Relaxed structures from a DFT study of these cases:
- S on Si's site with added H near the interface of HfO2/SiO2 on Si0.75Ge0.25(001) strained to Si
- S on Si's site near the interface of HfO2/SiO2 on Si0.75Ge0.25(001) strained to Si

They can include metastable forms and reference structures, such as a clean host or a free molecule. Learned potentials proposed many of the starting structures, and made any amorphous part.

A periodic cell (Ge22H4Hf33O130SSi99, charge +1, net moment 1 μB), relaxed in HSE06:
289
Lattice="10.8885 0 0 0 10.8885 0 1.0626 -0.3853 38.1647" pbc="T T T"
O 2.828 2.782 0.122
Si 4.035 3.873 0.23
O 8.298 8.155 0.17
Si 9.468 9.281 0.208
Si 1.585 1.758 0.337
Si 1.988 7.077 0.294
Si 4.056 9.409 0.287
Si 7.195 6.996 0.408
Si 7.486 1.815 0.501
Si 9.121 3.579 0.504
Si 0.233 8.151 1.504
Ge 2.816 0.073 1.555
Si 8.506 0.064 1.639
Si 5.66 2.795 1.616
Si 3.059 5.524 1.639
Ge 5.572 8.193 1.634
Ge 8.288 5.403 1.745
Ge 0.05 2.763 1.771
Si 4.279 1.399 2.941
Ge 1.54 4.231 2.99
Si 9.797 6.806 2.962
Si 1.502 9.536 2.974
Ge 7.004 9.631 2.966
Si 6.892 4.11 3.14
Si 4.318 6.82 3.114
Si 9.75 1.304 3.181
Ge 8.387 8.175 4.343
Si 5.6 0.068 4.363
Si 8.322 2.728 4.416
Ge 2.908 2.754 4.356
Si 0.184 5.522 4.43
Si 2.896 8.218 4.365
Si 0.243 -0.034 4.474
Si 5.633 5.494 4.521
Si 6.965 1.379 5.749
Si 1.55 6.868 5.743
Si 4.267 9.585 5.746
Si 1.561 1.387 5.807
Si 4.24 4.119 5.778
Si 9.703 4.113 5.759
Si 7.024 6.858 5.826
Si 9.726 9.53 5.774
Ge 8.344 0.015 7.138
Ge 5.596 2.727 7.132
Si 11.043 2.747 7.142
Ge 2.887 5.496 7.146
Si 5.641 8.253 7.141
Si 2.951 0.062 7.159
Si 8.394 5.487 7.161
Ge 11.054 8.156 7.164
Si 9.708 1.377 8.545
Si 1.495 4.116 8.503
Ge 6.976 4.133 8.525
Si 4.299 6.875 8.486
Ge 1.552 9.586 8.529
Si 4.278 1.39 8.581
Si 9.705 6.808 8.591
Si 7 9.563 8.577
Si 2.893 2.807 9.842
Si 11.034 0.015 9.916
Si 5.619 5.54 9.865
Si 11.079 5.452 9.93
Ge 2.944 8.184 9.933
Si 8.348 8.187 9.942
Si 5.658 0.048 9.958
Ge 8.319 2.724 9.974
Si 1.568 1.401 11.131
Si 4.146 4.301 11.136
Si 9.716 4.102 11.278
Si 1.539 6.816 11.299
Si 6.971 6.819 11.273
Si 4.372 9.533 11.282
Si 9.698 9.536 11.342
Si 7.064 1.263 11.448
Ge 2.998 0.108 12.497
Ge 11.065 2.645 12.543
Ge 8.31 5.428 12.662
Si 2.948 5.561 12.675
Ge 5.681 8.167 12.746
Si 11.088 8.169 12.663
Si 8.376 -0.084 12.857
S 5.829 2.51 12.989
Ge 1.59 4.058 13.86
Si 1.681 9.562 13.859
Si 4.351 1.228 14.149
Si 9.822 1.283 14.076
Si 9.75 6.794 14.059
Si 7.046 4.024 14.21
Si 4.235 6.881 14.172
Ge 7.05 9.439 14.368
Si 2.707 2.527 15.217
Si 10.943 5.176 15.228
Si 0.617 0.149 15.282
Si 8.771 2.891 15.365
Si 5.799 5.687 15.443
Si 3.265 8.723 15.367
Si 5.098 10.319 15.466
O 1.705 1.315 15.641
Si 8.262 7.734 15.623
O 9.846 4.061 15.783
O 7.108 6.592 15.795
H 0.802 5.805 16.333
O 3.065 3.304 16.579
O 8.221 2.13 16.689
O 11.243 10.265 16.698
O 2.472 8.617 16.819
H 5.335 -0.124 16.867
O 5.105 5.385 16.873
O 8.873 7.992 17.116
Si 1.288 9.35 17.688
O 6.505 3.539 17.974
Si 2.601 3.351 18.136
Si 7.877 2.696 18.176
O 1.088 3.961 18.243
O 10.07 5.886 18.163
Si 5.336 4.614 18.279
O 11.201 8.248 18.34
Si 9.788 7.465 18.369
O 9.242 3.457 18.638
O 2.671 1.86 18.715
O 3.856 4.162 18.79
Si 10.522 4.469 18.831
O 1.98 10.233 18.843
O 7.429 1.513 19.146
O 5.973 5.528 19.442
Si 2.072 0.73 19.693
O 9.017 7.721 19.788
O 0.57 1.237 20.05
O 6.661 10.065 20.134
Si 7.528 0.532 20.422
O 10.729 4.706 20.393
O 9.127 0.255 20.573
O 2.943 0.568 21.029
Si 6.39 5.174 20.975
Si 10.386 1.014 21.215
O 7.827 4.511 21.242
Si 9.198 7.972 21.389
Hf 5.993 8.793 21.476
O 5.276 4.157 21.596
O 6.384 6.652 21.652
O 7.084 1.184 21.816
O 3.245 5.75 21.829
O 10.367 8.929 21.751
Hf 9.709 4.446 22.01
O 4.148 8.217 22.014
O 10.031 2.399 22.051
O 9.312 6.56 22.228
O 7.858 8.552 22.201
O 2.859 3.136 22.333
O 1.557 7.696 22.308
Si 3.886 4.363 22.361
O 11.023 0.26 22.497
Si 3.018 7.183 22.528
O 5.4 10.258 22.747
Hf 3.145 1.028 22.952
O 11.277 4.795 23.314
Hf 0.697 9.222 23.289
O 2.59 9.949 23.442
Hf 7.578 6.634 23.494
Hf 6.58 0.837 23.707
O 4.896 1.935 23.744
O 1.581 1.809 23.875
O 3.837 4.598 24.012
O 6.47 5.009 23.984
Hf 10.434 1.53 24.119
O 8.854 4.856 24.104
O 8.405 1.98 24.168
O 3.352 7.211 24.2
O 5.877 7.61 24.193
Hf 1.842 3.82 24.343
Hf 4.436 9.192 24.3
O 11.461 7.817 24.819
Hf 10.424 6.023 24.899
O 8.729 7.432 24.946
O 10.639 10.601 24.898
O 6.215 10.146 25.065
O 3.707 0.325 25.222
Hf 7.494 3.602 25.18
Hf 5.039 5.915 25.151
O 11.004 3.055 25.42
O 1.375 5.475 25.619
O 6.575 1.67 25.698
Hf 4.537 2.184 25.878
O 2.711 2.996 26.053
O 5.581 4.003 26.087
Hf 2.152 7.308 26.175
O 3.704 8.767 26.191
O 6.695 6.262 26.486
O 3.753 6.021 26.669
O 8.604 9.758 26.685
O 9.785 5.987 26.771
Hf 6.821 -0.257 26.929
Hf 8.298 7.573 26.949
O 1.453 0.765 27.019
O 1.276 9.111 27.034
Hf 10.522 10.419 26.954
O 7.982 3.747 27.073
Hf 3.013 10.463 27.076
O 9.925 1.448 27.205
Hf 0.932 2.702 27.326
O 4.688 0.885 27.509
O 6.505 8.808 27.728
Hf 6.507 4.912 28.058
O 1.936 6.89 28.228
O 9.972 7.924 28.184
O 7.257 1.13 28.35
O 10.382 3.905 28.365
Hf 8.868 2.49 28.543
O 2.24 3.773 28.482
O 4.906 3.667 28.621
Hf 3.374 5.458 28.653
O 8.021 6.167 28.706
Hf 9.953 5.848 28.912
O 5.213 6.385 29.008
O 2.766 9.708 29.034
O 10.618 10.319 29.032
Hf 0.828 8.501 29.138
Hf 5.591 1.874 29.365
O 0.916 1.858 29.521
O 7.293 3.458 29.571
Hf 5.766 8.322 29.556
O 5.398 10.471 29.807
O 3.728 1.499 30.062
O 11.061 6.928 30.277
O 9.262 1.863 30.432
Hf 2.35 2.959 30.366
O 2.89 5.095 30.537
O 7.376 8.208 30.541
Hf 10.887 0.475 30.745
Hf 3.605 10.356 30.683
O 9.538 4.64 30.917
O 0.9 9.349 31.046
O 4.408 8.472 31.06
O 5.851 2.486 31.407
Hf 7.924 3.231 31.56
O 1.942 0.839 31.764
O 1.059 3.678 31.826
Si 10.58 4.487 32.13
Si 7.711 8.401 32.106
O 3.505 3.378 32.224
O 7.071 4.913 32.249
Hf 11.157 7.855 32.301
O 9.876 0.088 32.441
O 2.395 7.205 32.424
O 9.169 7.839 32.367
O 7.463 9.944 32.49
Hf 2.514 5.18 32.616
Si 4.825 2.59 32.673
O 7.813 1.7 32.801
O 11.238 5.802 32.778
O 6.504 7.582 32.919
O 3.213 9.833 32.862
O 4.247 1.114 33.048
Si 8.409 0.24 33.09
O 4.729 5.944 33.107
Hf 4.055 7.946 33.122
Si 2.741 0.466 33.151
O 9.771 3.578 33.24
Si 6.376 5.933 33.252
O 5.422 3.304 34.013
O 11.188 8.703 34.099
O 1.917 0.777 34.468
O 2.434 5.194 34.581
O 8.261 0.059 34.715
O 7.184 5.837 34.668
Si 9.979 3.424 34.895
O 3.419 7.603 34.983
O 11.503 2.876 35.247
O 8.794 2.491 35.437
O 9.625 4.896 35.444
O 9.262 7.452 35.42
O 3.481 2.521 35.506
Si 5.104 2.781 35.535
Si 10.757 8.125 35.528
Si 1.949 1.947 35.595
Si 8.484 6.05 35.623
Si 2.441 6.444 35.597
Si 7.801 1.233 35.718
O 6.191 1.561 35.673
O 11.828 6.977 35.901
O 5.43 3.772 36.795
O 10.804 9.198 36.783
O 1.857 1.253 37.058
O 2.847 5.873 37.073
O 7.864 5.986 37.125
O 8.104 0.776 37.231
H 5.773 9.6 37.251
H 10.684 3.635 37.356
O 3.994 7.937 37.992

A periodic cell (Ge22H4Hf33O130SSi99), relaxed in HSE06:
289
Lattice="10.8885 0 0 0 10.8885 0 1.0626 -0.3853 38.1647" pbc="T T T"
O 2.818 2.786 0.096
O 8.291 8.157 0.146
Si 4.024 3.879 0.232
Si 9.457 9.286 0.21
Si 1.578 1.763 0.339
Si 1.978 7.085 0.301
Si 4.045 9.413 0.292
Si 7.186 7.003 0.41
Si 7.474 1.821 0.507
Si 9.111 3.584 0.507
Si 0.223 8.158 1.509
Ge 2.807 0.079 1.559
Si 8.493 0.067 1.641
Si 5.648 2.801 1.618
Si 3.047 5.529 1.641
Ge 5.563 8.199 1.637
Ge 8.278 5.41 1.746
Ge 10.932 2.77 1.771
Si 4.269 1.407 2.947
Ge 1.532 4.236 2.998
Si 9.786 6.812 2.967
Si 1.492 9.544 2.979
Ge 6.995 9.636 2.973
Si 6.881 4.117 3.141
Si 4.309 6.825 3.118
Si 9.74 1.309 3.18
Si 5.592 0.075 4.367
Si 8.312 2.733 4.417
Ge 2.9 2.762 4.366
Si 0.173 5.528 4.435
Si 2.887 8.225 4.37
Ge 8.377 8.181 4.351
Si 0.232 -0.025 4.478
Si 5.622 5.498 4.526
Si 1.543 6.873 5.748
Si 1.55 1.393 5.814
Si 6.957 1.387 5.756
Si 4.234 4.124 5.792
Si 9.692 4.115 5.763
Si 7.013 6.863 5.832
Si 9.718 9.537 5.78
Si 4.26 9.593 5.752
Ge 8.337 0.023 7.146
Ge 5.594 2.731 7.147
Si 5.629 8.257 7.149
Si 2.948 0.076 7.163
Si 11.036 2.757 7.152
Ge 2.876 5.505 7.155
Si 8.38 5.488 7.162
Ge 11.048 8.164 7.17
Si 1.495 4.114 8.515
Ge 6.948 4.167 8.542
Si 4.298 6.874 8.498
Ge 1.546 9.6 8.53
Si 4.247 1.418 8.597
Si 9.697 1.387 8.556
Si 9.691 6.813 8.588
Si 6.987 9.574 8.584
Si 11.038 0.029 9.925
Si 2.939 2.891 9.88
Si 5.527 5.491 9.903
Si 11.074 5.462 9.923
Ge 2.932 8.19 9.929
Si 8.333 8.186 9.943
Si 5.637 0.066 9.958
Ge 8.297 2.743 9.975
Si 1.597 1.43 11.105
Si 6.94 6.796 11.239
Si 4.408 4.035 11.324
Si 9.724 4.099 11.274
Si 1.564 6.79 11.301
Si 4.373 9.529 11.281
Si 9.72 9.511 11.336
Si 7.07 1.254 11.44
Ge 3.012 0.125 12.488
Ge 11.081 2.643 12.539
Ge 8.298 5.426 12.637
Si 3.032 5.482 12.558
Ge 5.679 8.147 12.74
Si 11.109 8.145 12.655
Si 8.393 -0.101 12.832
S 6.181 2.181 13.376
Ge 1.622 4.085 13.82
Si 1.685 9.568 13.845
Si 9.811 1.293 14.061
Si 4.203 6.84 14.129
Si 9.744 6.782 14.051
Si 4.346 1.205 14.189
Si 7.082 4.056 14.245
Ge 7.037 9.445 14.35
Si 2.7 2.54 15.197
Si 10.983 5.186 15.212
Si 0.614 0.163 15.259
Si 3.25 8.681 15.345
Si 8.818 2.933 15.376
Si 5.788 5.702 15.425
Si 5.065 10.267 15.479
O 1.694 1.333 15.637
Si 8.25 7.744 15.6
O 9.943 4.045 15.832
O 7.087 6.615 15.806
H 0.84 5.847 16.304
O 3.055 3.315 16.571
O 8.263 2.155 16.7
O 11.244 10.277 16.685
O 2.447 8.586 16.806
O 5.103 5.389 16.867
H 5.307 10.665 16.895
O 8.861 8 17.108
Si 1.282 9.352 17.66
O 6.514 3.547 17.991
Si 2.605 3.358 18.122
Si 7.892 2.711 18.172
O 10.075 5.903 18.165
O 1.096 3.973 18.261
Si 5.336 4.62 18.263
Si 9.778 7.482 18.351
O 11.183 8.276 18.35
O 2.671 1.869 18.713
O 9.243 3.476 18.674
O 3.863 4.16 18.788
Si 10.528 4.488 18.824
O 1.985 10.232 18.824
O 7.444 1.523 19.145
O 5.964 5.537 19.439
Si 2.069 0.727 19.667
O 9.009 7.727 19.784
O 0.565 1.231 20.037
O 6.657 10.076 20.133
Si 7.526 0.544 20.414
O 10.733 4.732 20.394
O 9.121 0.252 20.59
O 2.93 0.57 21.017
Si 6.379 5.178 20.965
Si 10.388 1.016 21.205
O 7.817 4.523 21.253
Si 9.19 7.975 21.38
Hf 5.989 8.795 21.457
O 5.269 4.16 21.596
O 6.368 6.654 21.653
O 7.074 1.196 21.808
O 3.239 5.758 21.828
O 10.352 8.935 21.763
O 10.033 2.403 22.044
Hf 9.707 4.453 21.99
O 4.145 8.225 22.031
O 9.308 6.565 22.23
O 7.845 8.55 22.194
O 2.847 3.144 22.327
O 1.551 7.703 22.307
Si 3.877 4.368 22.354
O 11.033 0.268 22.49
Si 3.011 7.188 22.528
O 5.404 10.256 22.739
Hf 3.131 1.033 22.931
O 11.268 4.799 23.313
Hf 0.691 9.23 23.285
O 2.586 9.956 23.439
Hf 7.568 6.631 23.483
Hf 6.572 0.841 23.693
O 4.884 1.932 23.733
O 1.578 1.816 23.873
O 3.829 4.6 24.008
O 6.461 5.008 23.984
Hf 10.429 1.538 24.105
O 8.845 4.861 24.105
O 8.4 1.984 24.162
O 3.341 7.211 24.201
O 5.87 7.606 24.199
Hf 1.835 3.825 24.337
Hf 4.433 9.192 24.288
O 11.452 7.825 24.817
Hf 10.414 6.03 24.89
O 8.716 7.436 24.941
O 10.63 10.609 24.892
Hf 5.031 5.916 25.149
O 6.209 10.15 25.058
O 3.702 0.327 25.224
Hf 7.489 3.606 25.175
O 10.997 3.056 25.416
O 1.365 5.48 25.616
O 6.567 1.674 25.689
Hf 4.527 2.185 25.866
O 2.704 3.002 26.051
O 5.573 4.004 26.088
Hf 2.145 7.313 26.17
O 3.697 8.771 26.185
O 6.685 6.267 26.487
O 3.743 6.023 26.666
O 8.598 9.764 26.68
O 9.776 5.995 26.765
Hf 6.815 -0.248 26.919
Hf 8.29 7.577 26.942
Hf 10.517 10.425 26.948
O 1.447 0.769 27.015
O 1.27 9.117 27.03
O 7.974 3.752 27.069
Hf 3.008 10.467 27.07
O 9.919 1.453 27.205
Hf 0.926 2.706 27.321
O 4.682 0.894 27.505
O 6.495 8.819 27.723
Hf 6.5 4.916 28.056
O 1.932 6.898 28.225
O 9.964 7.93 28.179
O 7.25 1.137 28.344
O 10.375 3.911 28.359
Hf 8.862 2.496 28.54
O 2.231 3.78 28.478
O 4.898 3.678 28.625
Hf 3.368 5.464 28.652
O 8.014 6.172 28.702
Hf 9.946 5.855 28.907
O 5.206 6.394 29.005
O 2.76 9.715 29.032
O 10.611 10.324 29.027
Hf 0.82 8.507 29.135
Hf 5.584 1.88 29.362
O 0.909 1.864 29.516
O 7.287 3.464 29.567
Hf 5.756 8.332 29.552
O 5.393 10.483 29.807
O 3.718 1.507 30.055
O 11.055 6.933 30.269
O 9.256 1.869 30.427
Hf 2.342 2.967 30.362
O 2.881 5.102 30.533
O 7.368 8.216 30.534
Hf 10.88 0.481 30.741
Hf 3.598 10.366 30.681
O 9.531 4.647 30.91
O 0.889 9.355 31.042
O 4.4 8.482 31.054
O 5.841 2.494 31.402
Hf 7.917 3.238 31.559
O 1.934 0.844 31.757
O 1.05 3.683 31.821
Si 10.571 4.492 32.125
Si 7.704 8.406 32.1
O 3.497 3.384 32.219
O 7.061 4.921 32.241
Hf 11.15 7.862 32.303
O 9.868 0.095 32.436
O 2.387 7.211 32.418
O 9.162 7.841 32.354
O 7.458 9.948 32.484
Hf 2.505 5.185 32.618
Si 4.817 2.597 32.671
O 7.802 1.703 32.789
O 11.231 5.808 32.772
O 6.496 7.588 32.912
O 3.201 9.839 32.856
O 4.239 1.116 33.033
Si 8.401 0.246 33.088
Si 2.731 0.472 33.147
O 4.721 5.951 33.1
Hf 4.045 7.951 33.122
O 9.758 3.584 33.231
Si 6.368 5.939 33.249
O 5.414 3.31 34.008
O 11.172 8.714 34.093
O 1.906 0.784 34.461
O 2.431 5.204 34.577
O 8.251 0.067 34.71
O 7.176 5.842 34.661
Si 9.969 3.43 34.892
O 3.408 7.61 34.975
O 11.494 2.881 35.231
O 8.78 2.497 35.42
O 9.615 4.905 35.432
O 9.25 7.459 35.404
O 3.471 2.528 35.487
Si 5.094 2.788 35.536
Si 10.743 8.135 35.527
Si 1.94 1.952 35.594
Si 8.473 6.058 35.624
Si 2.431 6.451 35.6
Si 7.791 1.239 35.719
O 6.181 1.565 35.661
O 11.814 6.981 35.878
O 5.421 3.779 36.789
O 10.796 9.204 36.778
O 1.849 1.258 37.051
O 2.832 5.884 37.071
O 7.854 5.993 37.12
O 8.097 0.786 37.227
H 10.659 3.627 37.348
H 5.759 9.602 37.251
O 3.987 7.94 37.983

A periodic cell (Ge22H4Hf33O130SSi99), relaxed in HSE06:
289
Lattice="10.8885 0 0 0 10.8885 0 1.0626 -0.3853 38.1647" pbc="T T T"
O 2.819 2.784 0.095
O 8.291 8.156 0.145
Si 4.024 3.878 0.232
Si 9.457 9.286 0.21
Si 1.578 1.762 0.339
Si 1.978 7.085 0.3
Si 4.045 9.413 0.292
Si 7.185 7.003 0.41
Si 7.474 1.821 0.507
Si 9.11 3.584 0.507
Si 0.223 8.158 1.509
Ge 2.807 0.078 1.56
Si 8.493 0.067 1.64
Si 5.648 2.8 1.619
Si 3.047 5.528 1.639
Ge 5.563 8.199 1.637
Ge 8.278 5.41 1.746
Ge 10.932 2.77 1.77
Si 4.27 1.406 2.948
Ge 1.532 4.236 2.997
Si 9.786 6.812 2.967
Si 1.492 9.543 2.98
Ge 6.994 9.636 2.972
Si 6.881 4.117 3.142
Si 4.309 6.824 3.117
Si 9.74 1.309 3.179
Ge 8.377 8.181 4.35
Si 5.593 0.073 4.369
Si 8.313 2.732 4.417
Ge 2.902 2.763 4.365
Si 0.174 5.527 4.434
Si 2.888 8.223 4.371
Si 0.231 -0.025 4.478
Si 5.622 5.499 4.526
Si 1.543 6.871 5.749
Si 1.551 1.394 5.811
Si 6.958 1.386 5.756
Si 4.235 4.125 5.792
Si 9.693 4.115 5.763
Si 7.013 6.865 5.832
Si 9.716 9.537 5.78
Si 4.261 9.591 5.754
Ge 8.336 0.023 7.149
Ge 5.595 2.732 7.147
Si 2.948 0.077 7.161
Si 11.04 2.756 7.151
Ge 2.876 5.503 7.158
Si 8.38 5.488 7.161
Ge 11.047 8.163 7.168
Si 5.63 8.257 7.154
Si 1.497 4.111 8.519
Ge 6.948 4.169 8.541
Si 4.299 6.871 8.501
Ge 1.544 9.601 8.525
Si 4.247 1.419 8.594
Si 9.701 1.388 8.554
Si 9.689 6.813 8.587
Si 6.983 9.579 8.59
Si 11.039 0.028 9.924
Si 2.939 2.885 9.886
Si 5.526 5.486 9.908
Si 11.076 5.465 9.921
Ge 2.932 8.194 9.924
Si 8.333 8.187 9.941
Si 5.634 0.076 9.965
Ge 8.303 2.745 9.969
Si 1.612 1.407 11.117
Si 6.938 6.8 11.237
Si 4.415 4.022 11.334
Si 9.731 4.097 11.27
Si 1.566 6.795 11.298
Si 4.358 9.542 11.286
Si 9.724 9.507 11.334
Si 7.075 1.268 11.439
Si 2.985 0.086 12.458
Ge 11.085 2.632 12.538
Si 3.036 5.482 12.549
Ge 8.31 5.437 12.63
Ge 5.672 8.152 12.74
Si 11.116 8.15 12.658
Si 8.395 -0.102 12.822
S 6.251 2.165 13.386
Ge 1.6 4.109 13.806
Si 1.698 9.589 13.83
Si 9.8 1.294 14.058
Si 4.202 6.835 14.126
Si 9.743 6.795 14.052
Ge 4.278 1.18 14.179
Si 7.091 4.065 14.225
Ge 7.041 9.446 14.346
Si 2.645 2.578 15.208
Si 10.975 5.202 15.213
Si 0.604 0.171 15.251
Si 3.248 8.672 15.339
Si 8.818 2.946 15.372
Si 5.793 5.7 15.418
Si 5.075 10.234 15.496
Si 8.248 7.75 15.598
O 1.653 1.364 15.652
O 9.949 4.05 15.834
O 7.088 6.618 15.807
H 0.845 5.853 16.302
O 3.036 3.34 16.575
O 8.26 2.168 16.695
O 11.238 10.269 16.668
O 2.434 8.578 16.794
O 5.107 5.381 16.86
H 5.301 10.657 16.906
O 8.857 8.01 17.106
Si 1.276 9.351 17.65
O 6.507 3.541 18
Si 2.597 3.372 18.13
Si 7.89 2.713 18.17
O 10.068 5.911 18.161
O 1.089 3.986 18.271
Si 5.335 4.622 18.262
Si 9.772 7.49 18.351
O 11.177 8.285 18.354
O 2.662 1.878 18.711
O 9.237 3.484 18.675
O 3.86 4.168 18.791
Si 10.519 4.498 18.826
O 1.988 10.239 18.803
O 7.454 1.515 19.135
O 5.963 5.543 19.435
Si 2.064 0.729 19.658
O 9.003 7.731 19.784
O 11.445 1.222 20.027
O 6.653 10.077 20.13
Si 7.523 0.544 20.411
O 10.723 4.745 20.395
O 9.115 0.248 20.598
O 2.924 0.57 21.009
Si 6.375 5.181 20.962
Si 10.385 1.014 21.203
O 7.812 4.524 21.252
Si 9.185 7.977 21.38
Hf 5.985 8.796 21.455
O 5.264 4.163 21.591
O 6.364 6.656 21.652
O 7.065 1.202 21.801
O 3.234 5.759 21.825
O 10.347 8.936 21.765
O 10.033 2.403 22.038
Hf 9.7 4.454 21.991
O 4.141 8.226 22.028
O 9.303 6.567 22.229
O 7.84 8.553 22.194
O 2.843 3.145 22.321
Si 3.873 4.37 22.35
O 1.547 7.705 22.305
O 11.035 0.27 22.487
Si 3.007 7.19 22.526
O 5.4 10.257 22.735
Hf 3.127 1.034 22.923
O 11.264 4.799 23.312
Hf 0.688 9.231 23.284
O 2.584 9.958 23.435
Hf 7.564 6.633 23.483
Hf 6.568 0.843 23.688
O 4.879 1.932 23.729
O 1.576 1.818 23.871
O 3.826 4.6 24.004
O 6.457 5.009 23.982
Hf 10.428 1.54 24.102
O 8.842 4.863 24.104
O 8.398 1.985 24.157
O 3.338 7.213 24.198
O 5.866 7.607 24.198
Hf 1.831 3.827 24.335
Hf 4.43 9.195 24.287
O 11.45 7.827 24.816
Hf 10.411 6.032 24.888
O 8.713 7.438 24.94
O 10.628 10.611 24.889
Hf 5.027 5.916 25.147
O 6.207 10.152 25.054
O 3.7 0.326 25.224
Hf 7.485 3.607 25.172
O 10.995 3.056 25.414
O 1.361 5.481 25.614
O 6.563 1.676 25.683
Hf 4.523 2.185 25.862
O 2.701 3.003 26.049
O 5.569 4.005 26.085
Hf 2.142 7.313 26.169
O 3.694 8.771 26.184
O 6.682 6.268 26.485
O 3.74 6.024 26.664
O 8.596 9.766 26.678
O 9.774 5.996 26.763
Hf 6.813 -0.247 26.916
Hf 8.287 7.579 26.94
Hf 10.515 10.427 26.947
O 1.445 0.77 27.014
O 1.267 9.118 27.029
O 7.971 3.753 27.067
Hf 3.006 10.467 27.07
O 9.917 1.454 27.203
Hf 0.923 2.707 27.32
O 4.68 0.896 27.503
O 6.492 8.821 27.72
Hf 6.497 4.918 28.054
O 1.929 6.899 28.223
O 9.961 7.931 28.177
O 7.247 1.139 28.34
O 10.373 3.913 28.357
Hf 8.859 2.497 28.538
O 2.229 3.781 28.476
O 4.895 3.681 28.625
Hf 3.366 5.465 28.651
O 8.011 6.173 28.701
Hf 9.944 5.856 28.905
O 5.204 6.396 29.003
O 2.758 9.716 29.031
O 10.609 10.325 29.025
Hf 0.818 8.508 29.134
Hf 5.581 1.882 29.36
O 0.906 1.866 29.514
O 7.284 3.465 29.565
Hf 5.754 8.334 29.55
O 5.391 10.485 29.805
O 3.716 1.509 30.052
O 11.052 6.934 30.267
O 9.253 1.869 30.425
Hf 2.34 2.969 30.361
O 2.878 5.103 30.532
O 7.365 8.218 30.532
Hf 10.877 0.482 30.74
Hf 3.596 10.367 30.68
O 9.529 4.647 30.909
O 0.886 9.356 31.04
O 4.399 8.484 31.053
O 5.839 2.495 31.4
Hf 7.914 3.239 31.557
O 1.932 0.845 31.755
O 1.049 3.684 31.82
Si 10.569 4.493 32.124
Si 7.702 8.407 32.098
O 3.495 3.385 32.217
O 7.059 4.921 32.24
Hf 11.148 7.863 32.302
O 9.866 0.096 32.434
O 2.386 7.212 32.416
O 9.159 7.842 32.353
O 7.455 9.949 32.483
Hf 2.503 5.186 32.617
Si 4.815 2.597 32.669
O 7.801 1.704 32.787
O 11.229 5.809 32.77
O 6.495 7.588 32.91
O 3.199 9.839 32.855
O 4.236 1.117 33.03
Si 8.399 0.246 33.086
Si 2.728 0.473 33.146
O 4.719 5.952 33.099
Hf 4.043 7.952 33.121
O 9.757 3.585 33.231
Si 6.367 5.939 33.248
O 5.412 3.309 34.007
O 11.17 8.715 34.092
O 1.904 0.785 34.459
O 2.429 5.204 34.576
O 8.249 0.068 34.708
O 7.174 5.844 34.66
Si 9.967 3.431 34.892
O 3.406 7.611 34.974
O 11.493 2.882 35.232
O 8.778 2.498 35.419
O 9.614 4.906 35.43
O 9.249 7.46 35.403
O 3.469 2.528 35.486
Si 5.093 2.788 35.535
Si 10.742 8.136 35.526
Si 1.938 1.953 35.594
Si 8.472 6.058 35.623
Si 2.429 6.452 35.599
Si 7.789 1.24 35.719
O 6.179 1.565 35.66
O 11.812 6.98 35.876
O 5.42 3.779 36.788
O 10.796 9.204 36.777
O 1.849 1.257 37.05
O 2.83 5.885 37.07
O 7.853 5.993 37.12
O 8.097 0.787 37.226
H 10.658 3.628 37.348
H 5.758 9.604 37.251
O 3.986 7.94 37.982
